Simulation summary

Q: What does HSE06 give for SrLaAuSeS2 (space group Cmcm, orthorhombic)?
A: The electronic permittivity is 6.16, the refractive index is 2.48, the birefringence is 0.185, the reflectance below the gap is 0.181 and the electronic polarisability is 23.1 Å³ per formula unit.